Computed values

CdZnSn2O6 in R3 / MACE-MPA-0 (machine-learned potential) / elastic constant C44: 17.71 GPa / ν (Hill average): 0.374 / polycrystalline P-wave velocity: 5.127 km/s / polycrystalline transverse sound velocity: 2.301 km/s / θD^el: 331.6 K